{"compound": "AlCdSSb", "space_group": "R3m", "method": "PBEsol", "lowest optical phonon at the zone centre (negative if imaginary) [cm⁻¹]": 45.95}
{"compound": "PtY", "space_group": "Cmcm", "method": "PBEsol", "lowest optical phonon at the zone centre (negative if imaginary) [cm⁻¹]": 76.96, "electron-phonon coupling constant λ": 0.308, "electrons' mean free path at 300 K [nm]": 8.311}
{"compound": "Zr4SnC2As", "space_group": "P-6m2", "method": "PBEsol", "lowest optical phonon at the zone centre (negative if imaginary) [cm⁻¹]": 76.00, "resistivity from phonons at 300 K (in the basal plane) [μΩ cm]": 15.65, "resistivity from phonons at 300 K (along c) [μΩ cm]": 56.51, "electron-phonon coupling constant λ": 0.193, "electrons' mean free path at 300 K [nm]": 13.51}
{"compound": "D022 trinickel aluminide", "method": "r2SCAN", "lowest optical phonon at the zone centre (negative if imaginary) [cm⁻¹]": 200.8}